First-principles data

Within DD-r²SCANH, Mg2AuAlTe4 (I-42m, tetragonal) is found to have a calculated bandgap energy of 2.27 eV. Mg2Au2AsSb (P3m1) was studied in hybrid DFT (HSE06), where its DOS within ~0.2 eV of EF equals 0.151 states/eV per atom. LiCdBN2 (I-4m2, tetragonal) was studied in DFT (r2SCAN), where its mean atomic volume equals 14.7 Å3/atom. Within DFT (r2SCAN), CaPb3Ge2O8 (C2, monoclinic) (-0.5% uniaxial strain along [010]) is found to have a mean atomic volume of 15.2 Å3/atom. Within DFT (LDA), Mg3Cd2Zn3S8 (Cm, monoclinic) (at 12 GPa) is found to have a me* of 0.20 m₀. Within SevenNet-0+D3(BJ) (machine-learned potential), In2ScAlO6 (C2/m, monoclinic) is found to have a B0 of 174 GPa. Within HISS, Ta2FeCu (P4/mmm) (on the lattice of Hf2FeCu) is found to have a DOS within ~0.2 eV of EF of 0.565 states/eV per atom, a spin polarization near the Fermi level of -17.01 % and a maximum atom-resolved spin moment of 3.181 μ_B. Within HLE17, PbCd3SeTe3 (Pmm2, orthorhombic) (+1% biaxial strain in the (001) plane) is found to have a me* of 0.46 m₀. Within HSE12s, PbNiO3 (lead nickelate) (Pm-3m, cubic) is found to have a B0 of 198 GPa. CsCl-type strontium telluride (Pm-3m, cubic) (at 1 GPa) was studied in hybrid DFT (HSE06), where its optical absorption threshold at 10 per micron equals 2.580 eV, its reflectivity at 589 nm equals 24.32 %, its index of refraction n for 589 nm light equals 2.946, its optical extinction coefficient at a wavelength of 589 nm equals 0.017, its index of refraction n for 193 nm light equals 1.550 and its optical extinction coefficient at a wavelength of 193 nm equals 2.023. Experiment gives SrTe (Fm-3m) at ambient pressure a refractive index of 2.408 (at 589 nm). Zr4Pd5In (P4/mmm, tetragonal) was studied in vdW-DF2, where its DOS within ~0.2 eV of EF equals 1.052 states/eV per atom. Within DFT (PBEsol), Zn2WO4 (C2/c) is found to have a me* of 0.66 m₀. Within DFT (PBEsol), Mo2AlN (P63/mmc, hexagonal) is found to have a DOS within ~0.2 eV of EF of 0.786 states/eV per atom. Na4KI5 (R-3m, rhombohedral) was studied in GW (G0W0@r²SCAN), where its calculated bandgap energy equals 5.92 eV. Within MACE-MPA-0 (machine-learned potential), B4BiAsSb2 (Amm2, orthorhombic) is found to have a lowest zone-center optical phonon frequency (negative if imaginary) of 80.00 1/cm. Within G0W0+BSE, MgBeZn4S6 (Cm, monoclinic) (+2% uniaxial strain along [100], other dimensions held) is found to have a n(589 nm) with excitonic effects of 2.412. Ag2CdSiSe3Te (Cm, monoclinic) (at 1.5 GPa) was studied in MACE-MPA-0 (machine-learned potential), where its mean atomic volume equals 27.1 Å3/atom. ramsdellite TiO2 (Pnma) (-1% biaxial strain in the (100) plane) was studied in GFN1-xTB (tight binding), where its E_strain equals 1.499 meV per atom and its mean biaxial stress (tension positive) equals -2.470 GPa. Within MACE-MPA-0 (machine-learned potential), Co2Pd2GaSb (P-6m2, hexagonal) is found to have a polycrystalline shear modulus in the Voigt-Reuss-Hill approximation of 41.14 GPa, a polycrystalline Young's modulus (Hill) of 113.2 GPa, a c11 of 233.1 GPa, a c12 of 141.3 GPa, a c13 of 102.3 GPa and a c33 of 220.5 GPa. Within AM05, Ti2V3Rh (R-3m, rhombohedral) (on the lattice of Hf2V3Rh) is found to have a calculated bandgap energy of 0.00 eV. Al2ZnSnN4 (Pm, monoclinic) was studied in mBEEF, where its me* equals 0.19 m₀. Within LAK, Sr2Pt3AuGa4 (P-4m2) (-1% biaxial strain in the (001) plane) is found to have a calculated bandgap energy of 0.00 eV. Within DFT (PBEsol), In5GaAs4Sb2 (P3m1, trigonal) is found to have a lowest zone-center optical phonon frequency (negative if imaginary) of 24.78 1/cm. Within DFT (PBEsol), MgCdSe2 (I-42d, tetragonal) is found to have a mean atomic volume of 27.1 Å3/atom. Mg2STe (Pmc21, orthorhombic) was studied in DFT (r2SCAN), where its B0 equals 47 GPa. Within GLLB-SC, Rb2GeClBr5 (I4mm) (+1.6% biaxial strain in the (001) plane) (remark: doubtful) is found to have a hole effective mass (harmonic mean over directions) of 1.613 m₀. Within hybrid DFT (HSE06), KBe2F5 (C2, monoclinic) (-0.5% uniaxial strain along [001]) is found to have a mean atomic volume of 13.7 Å3/atom. Within PET-OMAD-S (machine-learned potential), Hf3ZrBi2As2 (P3m1, trigonal) (remark: without LO-TO splitting) is found to have an ω_max(Γ) of 258 1/cm. CoPt5Zn4 (P4/mmm, tetragonal) (+1% biaxial strain in the (001) plane) was studied in r²SCAN+rVV10, where its magnetization M equals 0.25 μ_B/atom. CsRbPb2Br6 (P4/mmm, tetragonal) (+3.6% shear strain between [110] and [001]) was studied in DFT (PBEsol), where its E_strain equals 0.589 meV per atom and its shear stress τ equals 0.132 GPa. InAlO3 (R3c, rhombohedral) (-3% biaxial strain in the (10-10) plane) was studied in DFT (PBEsol), where its mean atomic volume equals 9.8 Å3/atom. Sr3FeBi2O9 (P-3m1, trigonal) was studied in SevenNet-0 (machine-learned potential), where its mean atomic volume equals 14.8 Å3/atom.